## amorphous InGaZnO4, Zn atom (bonded to 5 O; 3.98 Å from the defect) at interstitial H (charge -1; as a hydroxyl; nearest metals In at 2.5 Å, Ga at 2.6 Å, Ga at 2.7 Å, In at 2.8 Å and Ga at 2.9 Å)
r2SCAN meta-GGA results
remark: not checked against measurements; a learned potential made the glass; metals trap two of the electrons, and in HSE06 such forms are almost never as stable as charge +1; without the cell's charged background, about 0.2 eV higher per unit of positive charge; with the core hole its sign may differ
initial-state zinc 1s core-electron binding energy minus its mean value in the film without defects: -0.07 eV
Zn 1s BE shift (initial state only, same atom, defective minus pristine): 0.08 eV